Calculated properties

ScHBr2 in P63/mmc, on the lattice of LuHBr2 | HSE06+D3(BJ) | theoretical band gap 3.51 eV
LaIr2B2N in I4/mmm, +0.8% [001] uniaxial strain | DFT (r2SCAN) | density of states within about 0.2 eV of the Fermi level 0.174 states/eV per atom | energy relative to the unstrained cell 0.524 meV/atom | uniaxial stress, positive in tension 1.926 GPa
TiNb2C2 in R-3m | MACE-MPA-0 (machine-learned potential) | formation energy -0.69 eV per atom
AlZrZnSn in Pmmm | PET-MAD-S 1.6 (machine-learned potential) | bulk modulus 92 GPa
Cu2In in Cmcm, under 4 GPa | DFT (r2SCAN) | longest distance from In to its first shell of neighbours 3.402 Å | change in volume -3.855 %
RbAlSi in P-6m2 | DFT-PBEsol | bulk modulus 33 GPa
Sc4Zr2Cr2ON in I4/mmm | DFT-PBEsol | net magnetic moment 0.54 μB per atom
Lu2Cl3I3 in P-6, lattice parameters set to La2Cl3I3 values | DFT (r2SCAN) (remark: without LO-TO splitting) | highest zone-center phonon frequency 223 cm⁻¹
Cs3SbTe3 in R3m | DFT (r2SCAN) (remark: without LO-TO splitting) | highest zone-center phonon frequency 169 cm⁻¹
Ti2RuSi2 in C2/m | DFT (r2SCAN) | lattice constant a 6.335 Å | lattice constant b 7.632 Å | lattice constant c 3.776 Å | density 5.730 g/cm³ | mean distance to the nearest neighbour 2.454 Å | mean distance from Ru to its 4 nearest neighbours 2.344 Å
HfNbCN in P4/mmm | BEEF-vdW | volume 11.5 Å³ per atom
BaSi2 in P6/mmm | vdW-DF-C09 | theoretical band gap 0.00 eV [experiment: BaSi2 (orthorhombic, BaSi2 type, Pnma): band gap 1.3 eV (300 K, indirect; one of two listed values)]
Mg3BeN2O in P4/mmm | DFT-PBEsol (remark: without LO-TO splitting) | highest zone-center phonon frequency 1282 cm⁻¹
CsRbK2Au2P2 in Pm | DFT-PBEsol | mean electron effective mass 0.30 electron masses
B2NAs in Pmn21 | OFR2 | volume 9.6 Å³ per atom
In4GaAs2Bi3 in R3m | DFT (r2SCAN) (remark: doubtful; metallic, and in good metals electrons carry most of the heat; the lattice part leaves out scattering by electrons, so may be too high) | mean lattice thermal conductivity at 300 K 3.195 W/(m K) | lattice thermal conductivity along the c axis at 300 K 1.945 W/(m K) | mean lattice thermal conductivity at 300 K with a single isotope of each element 3.200 W/(m K)
In3Ga2As4P in R3m | AK13 | theoretical band gap 0.65 eV
BaLaI5 in C2/c | DFT-PBEsol | formation energy -1.86 eV per atom
GaAl2PAs2 in Imm2 | DFT (r2SCAN) | transverse speed of sound in a polycrystal 3.549 km/s | elastic Debye temperature 418.6 K
NbAs in I41md, +2.4% isotropic strain within the (100) plane | BLYP | energy relative to the unstrained cell 13.47 meV/atom | mean in-plane stress, positive in tension 4.752 GPa
Sc2O3 in R-3 | DD-r2SCANH | theoretical band gap 6.98 eV [experiment: Sc2O3 (Ia-3): band gap 5.9 eV (single crystal)]
Mg2AsH in R-3m | PBEsol+D3 (remark: doubtful: it includes the strain energy of another functional's geometry) | formation energy -0.36 eV per atom
Fe2PtPd in P4/mmm, +0.8% biaxial strain in the (001) plane | hybrid DFT (HSE06) (remark: without LO-TO splitting) | highest zone-center phonon frequency 235 cm⁻¹
NbMoSeTe3 in P3m1, +1.5% isotropic strain within the (0001) plane | hybrid DFT (HSE06) | density of states within about 0.2 eV of the Fermi level 0.144 states/eV per atom | spin polarisation near the Fermi level -66.77 % | largest spin moment on one atom 0.660 μB
Zn5S2Se3 in R-3m | hybrid DFT (HSE06) | density of states within about 0.2 eV of the Fermi level 0.068 states/eV per atom
SrCoO6Cl in P312 | LDA+U | bulk modulus 137 GPa
orthorhombic WB, -1.2% [010] uniaxial strain | hybrid DFT (HSE06) (remark: without LO-TO splitting) | highest zone-center phonon frequency 662 cm⁻¹
3R-TaSe2, under 6 GPa | HSE06+D3(BJ) (remark: without LO-TO splitting) | highest zone-center phonon frequency 282 cm⁻¹
TlSbF6 in R-3m, +1.5% shear strain between [1-100] and [11-20] | DFT (r2SCAN) | energy relative to the unstrained cell -3.799 meV/atom | shear stress 0.132 GPa
Na2Al2SSe3 in C2 | PET-OMAD-S (machine-learned potential) | shear modulus (Hill average) 10.33 GPa | Young's modulus (Hill average) 27.83 GPa | Poisson's ratio (Hill average) 0.347 | longitudinal speed of sound in a polycrystal 3.782 km/s | transverse speed of sound in a polycrystal 1.832 km/s | elastic Debye temperature 210.0 K
HfSeH2 in R-3m | MACE-MPA-0+D3(BJ) (machine-learned potential) | elastic constant C44 19.27 GPa | Poisson's ratio (Hill average) 0.228
Mg2CdZnSe4 in Pmm2 | hybrid DFT (HSE06) | volume 26.1 Å³ per atom